Formula & Method & Remark & Energy barrier for the surface reaction from the adsorbed initial state [eV] & Transition-state energy referenced to the vapour-phase reactant [eV] \\
\hline
reaction CpH* → cyclo[CCH2CHCHCH]* + H* on Hf/N-terminated HfN(100) & r2SCAN+rVV10//rev-vdW-DF2 & the same calculation in rev-vdW-DF2 missed its lab check & 1.83 & -0.44 \\